Simulation summary

A15 Nb3Ga | DFT (PBE) (remark: doubtful: it includes the strain energy of another functional's geometry) | E_form: -0.16 eV/atom